With HSE06, we obtain for a C atom (bonded to 4 Si at 1.83 to 1.91 Å; 1.9 Å from the defect's centre; 2.3 Å into the 4H-SiC from the interface) at a Si dangling bond (backed by three C) (charge -1; 0.6 Å into the 4H-SiC from the interface) in a stack of SiO2/4H-SiC(11-20) (remark: one small model of the interface) a C IAO charge (ground state) of -1.09 e.